At the DFT (PBEsol) level, a Bi(As) center (next to 4 Y and 2 Zr) in orthorhombic Y3ZrAs4 (yttrium zirconium arsenide) (Cmmm, #65) (1/16 substitution) shows a D(E) averaged from about 0.4 eV below to about 0.4 eV above EF of 0.273 states/eV per atom. At the TPSS level, InAlGa4PAs5 (Cm) (remark: doubtful: it includes the strain energy of another functional's geometry) shows an E_form of -0.34 eV atom⁻¹.